{"compound": "Y5CuTe4", "space_group": "I4/m, #87", "method": "HSE06", "calculated E_g [eV]": 0.0}
{"compound": "Mn2VS4", "space_group": "C2/m, #12", "method": "SevenNet-l3i5 (machine-learned potential)", "G_H [GPa]": 34.37, "modulus of elasticity (Hill average) [GPa]": 77.19, "ν (Hill average)": 0.123, "aggregate compressional wave velocity V_P [km/s]": 4.476, "v_t (polycrystal) [km/s]": 2.935, "θ_D from the mean sound velocity [K]": 371.0}
{"compound": "Ge2SbSe3", "space_group": "P-1, #2", "system": "neutral Sb(i) center, 36 atoms/cell", "method": "r2SCAN+rVV10", "largest atomic shift in the host crystal [Å]": 0.240}
{"compound": "Rh2PtNiAl4", "space_group": "R-3m", "system": "neutral Ni-on-Pt antisite, 32-atom cell", "method": "MGGAC", "electronic density of states near the Fermi level (within about 0.4 eV) [states/eV per atom]": 0.497}
{"compound": "Y6GaAs2", "system": "slab cut parallel to the (10-10) plane, thickness t ≈ 14 Å (ordered-cell indices), Lu substitution at the outermost Y sites", "method": "HSE12s", "electronic density of states near the Fermi level (within about 0.2 eV) [states/eV per atom]": 0.809}
{"compound": "Mg4La2IrCu", "space_group": "Amm2, #38", "system": "neutral Ir(Mg) center (next to 1 Cu, 2 Ir, 5 La and 4 Mg), 24 atoms/cell", "method": "r2SCAN", "electronic density of states near the Fermi level (within about 0.4 eV) [states/eV per atom]": 0.569}
{"compound": "PuOF", "space_group": "P4/nmm, #129", "system": "N(O) center, 1 in every 8 substituted", "method": "PBEsol", "remark": "doubtful", "electronic density of states near the Fermi level (within about 0.4 eV) [states/eV per atom]": 1.549, "spin polarization P close to the Fermi level [%]": 100}
{"compound": "KSnH", "space_group": "Ama2", "system": "(100) surface, 9.3 Å film", "method": "r2SCAN", "electron affinity χ [eV]": 2.8}